First-principles data

gas-phase reaction SnF2(OH)⁻ → SnF(OH)⁻ + F; ωB97M-V//ωB97X-D3(BJ) (remark: not checked against measurements); dissociation energy at 0 K: 5.67 eV
gas-phase dissociation GeHEt2⁺ → GeEt2⁺ + H; ωB97M-V//ωB97X-D3(BJ) (remark: not checked against measurements); dissociation energy at 0 K: 3.32 eV